Calculated properties

Within PET-OMat-S (machine-learned potential), the (010) surface of RhPtGe2 (Pmn21) (11.1 Å film) is found to have a surface energy per unit area of 1.62 J/m^2.
Within r²SCAN+D3(BJ), Cu2RhI6 (R-3) is found to have a volume of 29.4 Å^3/atom.
Within PBEsol, the Ca5Pt2 (0 0 1) surface (C2/c) (thickness t = 3.7 Å) is found to have an average DOS within approximately ±0.2 eV of the Fermi level of 0.492 states/eV per atom.
Within vdW-DF3-opt1, Ti_Cu[0] in TiMoCu (P4/nmm) (simulation box of 24 atoms) is found to have an average DOS within approximately ±0.4 eV of the Fermi level of 0.804 states/eV per atom.
Li2OsCl6 (R-3) was studied in LDA, where its average DOS within approximately ±0.4 eV of the Fermi level equals 0.512 states/eV per atom, its spin polarization near the Fermi level equals -58.53 % and its maximum atom-resolved spin moment equals 1.373 μB.
Ca_Ta in rock salt TaC (substitution level 1/27) was studied in HSE03, where its average DOS within approximately ±0.4 eV of the Fermi level equals 0.250 states/eV per atom.
The (10-10) surface of BaRuV2O8 (P-3m1) (9.5 Å film) was studied in PBEsol, where its ionization potential equals 4.09 eV.
Within HSE06, a neutral Ge vacancy (site 7 of 9) in Ge9Si2C (P3m1) (48-atom cell, from the pure elements) (remark: doubtful: it includes the strain energy of another functional's geometry) is found to have an E_f of 2.17 eV.
Within LDA, the Au2Cu2Sn (1 0 0) surface (P4/mbm) (thickness t = 13.8 Å) is found to have a vacuum work function of 4.73 eV.
Within r2SCAN, ZnCdIn2Ga2Se4Te4 (C2) is found to have a me* of 0.17 m₀.
Within PBEsol, the Sc3PtZn3Si2 (10-10) surface (P-62m) (thickness t = 5.6 Å) is found to have a surface energy per unit area of 1.76 J/m^2.
K substituting for Sr in BaSrAl4 (F-43m) (1 in 4) was studied in SG4, where its substitution energy E_sub equals 1.37 eV.
Within GAM, H_i[0] in Ca6MoO8 (Fm-3m) (simulation box of 30 atoms) is found to have an average DOS within approximately ±0.4 eV of the Fermi level of 0.186 states/eV per atom, a spin polarization near the Fermi level of 100 %, a total spin moment ms of the cell of 5 μB and a maximum atom-resolved spin moment of 2.184 μB.
A thin film exposing the (001) face of Ti2As (thickness of about 14 Å, with substitution of the outermost Ti by V) was studied in PBEsol, where its average DOS within approximately ±0.2 eV of the Fermi level equals 0.825 states/eV per atom.
Within HSEsol, the Pt7SnSb2 (1 0 0) surface (I4/mmm) (thickness t = 7.9 Å) is found to have a vacuum work function of 4.74 eV.
Within r²SCAN+rVV10, Nb_Al in gamma′-Ni3Al (Pm-3m) (substitution level 1/8) (remark: doubtful) is found to have a total spin moment ms of the cell of 5.266 μB.